RbK2I3 (P-3m1); DFT (PBEsol); computed energy band gap 3.82 eV
AlInPAs (Pmm2); M05; computed energy band gap 2.46 eV
Ga<sub>3</sub>InP<sub>2</sub>Sb<sub>2</sub> (C2); hybrid DFT (HSE06); computed energy band gap 1.21 eV
HgCdTe<sub>2</sub> (P-4m2); mBJ; computed energy band gap 0.76 eV